At the r2SCAN+rVV10 level, the etch step CF4(g) → CF3 (on 1 Pt) + F (on 1 Pt) (CF4 breaking its C-F bond) on bare platinum (111) facet (in-plane supercell area: 1.07 nm2) (remark: not checked against measurements; its electronic state is in doubt) shows an activation barrier (from the adsorbed state) of 2.56 eV, a transition-state energy (relative to the separated reactants) of 2.29 eV, a reverse barrier of 2.18 eV and an overall barrier (largest rise from any state to a later one) of 2.56 eV. At the HSE06+D3(BJ)//r2SCAN+rVV10 level, a single Ta adatom on bare α-Al2O3(0001) (remark: the same calculation in r2SCAN+rVV10 missed its lab check on metal adatoms) shows an adsorption energy from the free atom (negative if bound) of -3.665 eV. According to RPBE, Cr diffusion in bulk hcp Ru (remark: the same calculation in r2SCAN missed its lab check) has a migration barrier of the pair of substitutional Cr and a vacancy on Ru sites of 1.91 eV. According to r2SCAN ΔSCF on r2SCAN+rVV10 geometries, a Sb atom (in C6H18SbSi2Zn; bonded to Zn and 2 Si) of the adsorbed product of the step O-ZnCl* + Sb(SiMe3)3 → O-Zn(Sb(SiMe3)2)* + SiMe3Cl (earlier: ZnCl2 binds at O-H and loses Cl as HCl) on (101) face of alpha-cristobalite SiO2 carrying 4.9 hydroxyls per square nanometre as single silanols (θ = 0.61 nm⁻²) (remark: not checked against measurements; the product may have lower forms) has a core-level Sb 3d5/2 binding-energy shift (relative to Sb bonded to 3 Si in gaseous Sb(SiMe3)3) of 0.25 eV, an initial-state part of the Sb 3d5/2 shift (relative to Sb bonded to 3 Si in gaseous Sb(SiMe3)3) of 0.82 eV and a final-state (screening) part of the Sb 3d5/2 shift (relative to Sb bonded to 3 Si in gaseous Sb(SiMe3)3) of -0.57 eV. At the HSE06 level, Ga on Hf's site next to Ta on Hf's site in HfZrO4 in Pc (polar orthorhombic phase, Hf and Zr in alternate (001) planes, charge +1, spin 1/2, about C1 symmetry, nucleus: O with 1 Ga at 2.02 Å, 1 Zr at 2.35 Å and 1 Hf at 2.37 Å, with the most spin) (remark: a lower, rearranged state exists) shows a net p spin on the atom (in its PAW sphere) of 0.661 electrons. At the rev-vdW-DF2 level, MeCp adsorbed on Si-terminated HfSi(210) (axes b < c < a) shows a net Bader charge on the adsorbate of -0.53 e, a work function change on adsorption (one adsorbate per 1.07 nm²) of -0.37 eV and a highest harmonic wavenumber of the adsorbate of 3143 cm-1. At the HSE06 ΔSCF on r2SCAN geometries level, a substitutional B impurity at the Si site paired with a substitutional Cl impurity at the C site in 4H-SiC (4H polytype, charge +2, on the Si site with 4 C at 1.88 to 1.89 Å and the C site with 4 Si at 1.88 to 1.90 Å, atom: B with 3 C at 1.64 to 1.65 Å, part of the defect) (remark: such values missed their lab check, which had only other elements) shows a core-level B 1s binding-energy shift (relative to B on Si's site at charge -1) of 1.92 eV. At the ωB97M-V/C-PCM//B3LYP-D4 level, Si(OH)3–CH3 + HF (aqueous Si–C cleavage, low-k organosilicate cluster model) (2 further explicit waters, etchant at 1 mol/L, a second alternative to the lowest path found, dissociative path) (remark: this method missed its lab check; rough, as a constrained structure stands in for a saddle) shows a Gibbs energy barrier at 25 °C (largest rise from the reactants or any minimum reached first) of 195.7 kJ/mol. According to PBEsol on HSE06 geometries, Mg on Ga's site next to Mg on Ga's site in β-Ga2O3 in C2/m (charge 0, spin 1, on the Ga site with 4 O at a mean 1.84 Å and the Ga site with 6 O at a mean 2.00 Å, about C1 symmetry, nucleus: Mg with 6 O at 2.01 to 2.13 Å, part of the defect, 2.08 Å from the atom with the most spin) has a quadrupole coupling eQVzz/h of ²⁵Mg of -3.36 MHz and a net spin on the atom (in its Voronoi cell) of -0.004 electrons. According to HSE06, a substitutional N impurity at the P site paired with a H interstitial in zinc-blende GaP (charge 0, spin 1/2, about C3v symmetry, nucleus: Ga with 4 P at 2.35 to 2.36 Å, 3.7 Å from the atom with the most spin, mean of 3 alike) (remark: the isotropic part lacks core polarization) has a principal ⁶⁹Ga hyperfine value (smallest in size) of 107 MHz, a principal ⁶⁹Ga hyperfine value (middle in size) of 110 MHz and a principal ⁶⁹Ga hyperfine value (largest in size) of 124 MHz. At the HSE06 level, a substitutional Al impurity at the Mg site paired with a vacant Mg site in rock-salt MgO (ground-state configuration in each charge state) (remark: not checked against measurements) shows a relaxation volume (charge -1, Fermi level at the valence band top) of -2.2 Å³, a relaxation volume (charge -1, Fermi level at the conduction band bottom) of -12.5 Å³, a slope of the formation energy with tensile biaxial strain in the (001) plane (charge -1, Fermi level at the valence band top, minimum over orientations) of 26 meV/%, a slope of the formation energy with tensile biaxial strain in the (001) plane (charge -1, Fermi level at the valence band top, maximum over orientations) of 41 meV/%, a slope of the formation energy with tensile strain under uniaxial stress along [110] (charge -1, Fermi level at the valence band top, minimum over orientations) of 5 meV/% and a slope of the formation energy with tensile strain under uniaxial stress along [110] (charge -1, Fermi level at the valence band top, maximum over orientations) of 34 meV/%. According to GGA-PBEsol, the band of the Ge-B stretch of BH2 bonded to Ge and Si (mixed with the wag of BH2 bonded to Ge and Si; bend of SiH bonded to B and two Si; the higher in wavenumber of 2 such; one mode per cell) at the reacting site after the step BH3(g) → BH2* + H* (at the two atoms of one dimer (bare Si and bare Ge)) on Si(001)-(2×1) slab with the remaining surface sites passivated by hydrogen (slab model with a cell area of 2.4 nm²) (remark: not checked against measurements; other bonds also changed, which the equation doesn't show; the product may have lower forms; rough, from few k-points) has an infrared intensity (per cell, summed over both in-plane directions) of 32 km/mol. According to ωB97M-V/C-PCM//B3LYP-D4, the aqueous cleavage of the Si-N bond of Si(NH2)2(OH)-N(SiH3)2 (a cluster model of silicon nitride) by the HO2⁻ anion with its O-O bond intact (3 additional explicit water molecules, 1 M etchant, associative mechanism) (remark: this method missed its lab check; ωB97M-V's Si-N barriers are far below those from measured etch rates) has a Gibbs energy barrier at 25 °C (largest rise from the reactants or any minimum reached first) of 65.9 kJ/mol and a log10 of the Eyring rate per bond in s⁻¹ (25 °C, 1 mol/L of etchant) of 1.2. According to rev-vdW-DF2, Hf(HBr)NBr2 adsorbed on Hf/N-terminated HfN(100) has a shortest bond from adsorbate Hf to surface N of 2.13 Å, a shortest bond from adsorbate Hf to surface Hf of 2.98 Å, a shortest bond from adsorbate Br to surface Hf of 2.83 Å, a shortest bond from adsorbate N to surface Hf of 2.01 Å, a longest Hf-Br bond length within the adsorbate of 3.26 Å and a Br-H bond length within the adsorbate of 1.53 Å. At the ωB97M-V/SMD//B3LYP-D4 level, the second intermediate in the aqueous cleavage of the Zr-O bond of Zr(OH)3-OZr(OH)3 (a cluster model of ZrO2) by HO2⁻ (keeping its O-O bond) (3 further explicit waters, etchant at 1 mol/L, a path on which the metal first binds the new group; at this point: with the bond whole and a new group other than water on the metal) shows a Zr-O Wiberg bond order (bond to the leaving group) of 0.43. According to r²SCAN, F on O's site next to interstitial H in HfO2 in Pca21 (charge -2, at a 3-fold site of O, C1 symmetry, atom: the defect's H, with 3 Hf, 3 O and 1 F as neighbours) has a single-atom (Einstein) wavenumber (stiffest axis, with all other atoms held) of 1722 cm-1, a single-atom (Einstein) wavenumber (middle axis, with all other atoms held) of 1306 cm-1 and a single-atom (Einstein) wavenumber (softest axis, with all other atoms held) of 816 cm-1. At the rev-vdW-DF2//r2SCAN+rVV10 level, PH3/GaAs(110)-(OH,H) with one OH on every top Ga and one H on every top As (adsorbed as the whole molecule, 0.74 per square nanometre) (remark: not checked against measurements; the surface is metastable, as it has a lower form) shows an adsorption energy (negative if bound) of -0.29 eV. According to HSE06, As on Ga's site near the interface of Al2O3 on As-terminated In0.5Ga0.5As(001) (5.4 Å into the In0.5Ga0.5As from interface 2, the lower As-terminated (001) face of In0.5Ga0.5As against Al2O3, at a site bonded to 4 As) (remark: one site in one model; this method missed its lab check) has an isotropic As-75 hyperfine coupling of the atom with the most spin (charge state +1) of 358.9 MHz. At the optB88-vdW//rev-vdW-DF2 level, the reaction (CH3)3CNH2* → (CH3)3CNH* + H* on Mo(110) precovered with 2.3 acac per nm² (1.75 nm² cell, acac: acetylacetonate) (remark: the same calculation in rev-vdW-DF2 missed its lab check on clean surfaces' barriers; the layer has a lower arrangement that the search missed; the barrier may be too high, as the path starts above the reactants' lowest state; the clean surface's cell may differ in width) shows an energy of the transition state less that on the clean surface, both relative to the gas of 0.84 eV. At the RPBE on rescaled r2SCAN geometries level, a free-standing [111] NW (diameter 0.77 nm) of cubic Nb3Al in Pm-3n (Al6Nb18 per period, 24 atoms in total) (remark: not checked against measurements) shows an excess energy over the bulk crystal (0 K) of 1.141 eV/atom and an excess energy per nominal surface area (0 K) of 1.98 J/m². At the HSE06 level, a single oxygen vacancy near the interface between (100)-oriented orthorhombic HfO2 and the amorphous Al2O3 beneath it (d = 0.1 Å from interface 2 into the orthorhombic HfO2 layer, nearest neighbours 1 Al, 2 Hf) (remark: one site in one model; a metastable level; this method missed its lab check; includes rebonding) shows a vertical level above valence band of orthorhombic HfO2 (charge +1 to +2) of 2.61 eV, a relaxation energy after the vertical transition (charge +1 to +2) of 2.02 eV and a mass-weighted displacement ΔQ between the charge states (+2/+1) of 5.4 amu^½ Å. According to HSE06 ΔSCF, a Zr atom (bonded to 6 O at 2.06 to 2.21 Å and 1 F at 2.07 Å; bonded to the added F; 1.6 Å into the orthorhombic Hf0.5Zr0.5O2 from the interface) at an O vacancy with added F (charge +1; 0.7 Å into the orthorhombic Hf0.5Zr0.5O2 from the interface) in a stack of orthorhombic Hf0.5Zr0.5O2(100) slab supported on non-crystalline SiO2 (remark: atoms' shifts narrowly missed their lab check; one small model of the interface; the alloy is an ordered stand-in) has a core-level Zr 3d binding-energy shift (relative to the mean line inside the orthorhombic Hf0.5Zr0.5O2 without the defect) of 0.48 eV. At the GGA-PBEsol level, the band of the C-C stretch of CH2 bonded to C and Si (mixed with the rock of CH3 bonded to C; C-C stretch of CH3 bonded to C; the lower in wavenumber of 2 such; one mode per cell) at the reacting site after the step N-H* + Si(nPr)Cl3 → N-Si(nPr)Cl2* + HCl on β-phase Si3N4 (0001) surface with areal densities of 6.0 NH2/nm² and 6.0 NH/nm² (slab model with a cell area of 1.5 nm²) (remark: not checked against measurements; the product may have lower forms) shows an infrared intensity (per cell, field normal to the surface) of 1.9 km/mol. According to r²SCAN, an O atom (bonded to 2 Ga and 2 Zn; 2.68 Å from the defect) at an O vacancy (charge 0; the missing O was bonded to 1 In and 2 Ga; nearest metals Ga at 1.6 Å, In at 1.7 Å, Ga at 2.2 Å, Zn at 2.9 Å and In at 3.1 Å) in amorphous oxide with a metal composition of In:Ga:Zn = 2:3:1 (remark: not checked against measurements; a learned potential made the glass; with the core hole its sign may differ) has an initial-state O 1s binding-energy shift (relative to its element's mean in the defect-free film) of 0.16 eV and an initial-state O 1s binding-energy shift (relative to the same atom without the defect) of -0.15 eV. According to PBEsol on rescaled r2SCAN geometries, fluorine trapped by the carbon vacancy in orthorhombic Mo2C in Pbcn (F coordinated by 4 Mo and 2 C, vacancy formation energy included, F referenced to F2 gas and removed C to elemental C) (remark: not checked against measurements) has a solution energy (without zero-point energy) of 1.13 eV and a solution energy (with zero-point energy from r2SCAN) of 1.19 eV. According to B3LYP-D4/C-PCM with no outer waters, [VO(C6H4O2)(H2O)3] in aqueous solution (distorted octahedral, doublet, ligand bound by 2 phenolic O; ligand, in any protonation state: catecholate) has a highest harmonic wavenumber of 3837 cm-1. According to rev-vdW-DF2, the band of the Mo-O stretch of O bonded to Mo and two Ti (one mode per cell) at the reacting site after the step MoO2Cl2 → MoO2Cl* + Cl* on bare anatase TiO2(101) (1.2 nm² cell) (remark: the product may have lower forms) has a mean length of the stretching bonds of 1.827 Å. According to r2SCAN+rVV10//rev-vdW-DF2, NiH(tmeda)Cl adsorbed on Al-terminated NiAl(100) (tmeda: tetramethylethylenediamine) (remark: the same calculation in rev-vdW-DF2 missed its lab check) has a formation energy (against Ni(s), CH4(g), NH3(g), HCl(g) and H2(g)) of 1.32 eV. According to HSE06, oxygen interstitial near the heterointerface of an amorphous ZrO2 film on amorphous Al2O3 (within amorphous ZrO2, 3.2 Å off interface 2, attached to 2 O in charge state q = +2, to 3 Zr in charge state q = -2) (remark: one site in one model) has a net spin moment (charge state -2) of 0.00 μB, a length of the O atom's shortest bond, to Zr (charge state -2) of 2.040 Å and an intrinsic atomic orbital (IAO) charge of the O atom (charge state -2) of -0.80 e. According to r2SCAN+rVV10, ferroelectric orthorhombic (Pca2_1) Hf0.5Zr0.5O2(111) sandwiched between short-circuited Rh(111) electrodes (6 cation planes thick, ordered alloy, fcc Rh strained to fit the film, abrupt single-domain model, polarization counted from cubic fluorite, polarized from bottom to top, with one O vacancy just above cation plane 4 from the bottom (by its place in the cubic fluorite), on a site that is fourfold in the bulk, one per 45 Å², neutral cell, planes counted from the interface that the polarization points away from) (remark: not checked against measurements) has a density of states at the Fermi level in cation plane 1 of 0.052 per eV per cation, a density of states at the Fermi level in cation plane 2 of 0.0040 per eV per cation, a density of states at the Fermi level in cation plane 3 of 0.032 per eV per cation, a density of states at the Fermi level in cation plane 4 of 0.38 per eV per cation, a density of states at the Fermi level in cation plane 5 of 0.15 per eV per cation and a density of states at the Fermi level in cation plane 6 of 0.090 per eV per cation. At the r²SCAN level, phosphorus trapped by the aluminum vacancy in cubic RhAl in Pm-3m (phosphorus with 8 Rh and 6 Al in its coordination shell) shows a vibrational energy ħω of P in the fixed host (lowest of three modes) of 27 meV, a vibrational energy ħω of P in the fixed host (middle of three modes) of 27 meV and a vibrational energy ħω of P in the fixed host (highest of three modes) of 27 meV. According to HISS, near-interface N vacancy in Al2O3/Al0.25Ga0.75N(0001) (0.9 Å into the Al0.25Ga0.75N from interface 2 (N-face (000-1) Al0.25Ga0.75N against Al2O3), site bonded to 1 Al + 3 Ga) (remark: one site in one model; a metastable level in HSE06; the defect moves or rebonds away from this site; includes a wider rearrangement of the stack; not converged with the cell's size; the same calculation in HSE06 missed its lab check) has a transition level above valence band of Al0.25Ga0.75N (+3/+2) of 2.06 eV.